Formula  Space group  Case  Functional  Result
O1 Sn2 V6  Fm-3m  -  GGA-PBEsol  near-Fermi-level density of states (DOS, window half-width ≈ 0.2 eV) 1.485 states/eV per atom
Zr2RuZn  P4/mmm  on the lattice of Ti2RuZn  GGA-PBEsol  electron-phonon resistivity at 300 K 16.5 μΩ-cm
NbRh  P4/mmm  +1.2% shear strain between [100] and [001]  SCAN  near-Fermi-level density of states (DOS, window half-width ≈ 0.2 eV) 0.771 states/eV per atom; ⟨v<sub>F</sub>⟩ 6.383 10⁵ m/s; strain energy per atom 0.711 meV/atom; shear component of the stress tensor 1.223 GPa
Cu1 I4 Tl1  I-4  -  GGA-PBEsol  formation energy from the elements -0.44 eV per atom
SrYSi  P4/nmm  -  r²SCAN  ρ<sub>0λ</sub> along c 21.91 10⁻¹⁶ Ω m²
Ba2 I2 Mg1 Te2  I4/mmm  -  r²SCAN  hole effective mass m<sub>h</sub>* harmonically averaged over directions 0.583 m_e
Cd1 Hg1 Se2  P3m1  -  GGA-PBEsol  frequency of the lowest Γ-point optical mode (negative values denote imaginary frequencies) 20.41 cm⁻¹
C2 Cu1 Na1  P4/mmm  +2% biaxial strain in the (110) plane  r²SCAN  perpendicular strain ε<sub>⊥</sub> along the (110) normal -0.687 %